Simulation summary

r2SCAN predicts that a neutral Cu-on-Fe antisite in Hf3Fe2Cu (P4/mmm) (24-atom cell, from the pure elements) (remark: doubtful: the cells may be in different spin or electronic states, so their differences needn't come from the stated change) has a defect formation enthalpy ΔHf of -0.2 eV.

PBEsol gives an Au substitutional on Mg (Au_{Mg}) (site 2 of 2) in MgHgS2 (No. 8) (1/8 substitution) a substitution energy of 3.8 eV.

WC predicts that the (100) surface of ScGeO (P4/nmm) (5.5 Å film) (remark: doubtful) has a density of states within about 0.2 eV of the Fermi energy of 0.243 states/eV per atom.

r2SCAN+rVV10 predicts that the (0 1 0) face of CsAuSe3 (No. 15) (13.1 Å thin film) has a specific surface energy of 0.3 J m-2.

HSE06 predicts that a Hf substitutional on Ti (Hf_{Ti}) in TiNb6Ga (No. 38) (1/4 substitution) has a density of states within about 0.4 eV of the Fermi energy of 0.811 states/eV per atom.

HISS gives the (10-10) face of CaAg2Ga (No. 166) (7.8 Å thin film) a work function of 3.6 eV.

PBEsol gives a neutral Sc vacancy (V_{Sc}) in Y2ScZn (No. 99) (32-atom supercell) a density of states within about 0.4 eV of the Fermi energy of 1.263 states/eV per atom.

r2SCAN predicts that the (001) surface of Ta8Nb3 (C2/m) (10.9 Å film) has a specific surface energy of 2.9 J m-2.

rVV10+SOC gives the (1 0 0) face of BaGa (No. 139) (3.7 Å thin film) (remark: doubtful: it includes the strain energy of another functional's geometry) a specific surface energy of 0.7 J m-2.

GW (G0W0 from PBEsol) gives MgSnPAs (No. 9) a calculated bandgap of 1.6 eV.

PBEsol predicts that a Sb substitutional on Te (Sb_{Te}) in Sc2Se2Te (No. 71) (1/9 substitution) (remark: doubtful: the moment doesn't fit the electron count, so bands are partly filled on this k-mesh) has a net spin magnetic moment per cell of 0.750 Bohr magnetons and a largest single-site spin moment (m_max) of 0.263 Bohr magnetons.

r2SCAN predicts that a neutral interstitial O atom (O_{i}) in Ga8P3As5 (No. 160) (48-atom supercell, referenced to the pure elements) has a defect formation enthalpy ΔHf of -1.6 eV.

PBEsol+DMFT predicts that a neutral interstitial O atom (O_{i}) in Cr2Ti3NbN6 (No. 156) (48-atom supercell) has a largest screened d-shell local moment in the paramagnetic phase of 2.482 Bohr magnetons and a largest instantaneous d-shell moment m_inst of 2.801 Bohr magnetons.

r2SCAN+rVV10 predicts that Ba2Au3SnSb4 (No. 21) has a density of states within about 0.4 eV of the Fermi energy of 0.317 states/eV per atom.

HSE06 predicts that Sb substituting for S (site 2 of 3) in MgCu2SiS4 (Pmn21) (1 in 16) has a unit cell dimension a of 7.584 Å, a length of lattice vector b of 6.519 Å, a unit cell dimension c of 6.298 Å, a doped-site bond distance d_avg, averaged over the 4 nearest neighbours of 2.578 Å and a ΔV/V (per-atom volumes) of 2.567 %.

PET-OMAD-S (machine-learned potential) gives a neutral Nb-on-Zr antisite defect (Nb_{Zr}) (site 2 of 2) in Zr2Ti2NbN5 (No. 160) (40-atom supercell, referenced to the pure elements) a defect formation enthalpy ΔHf of 1.3 eV.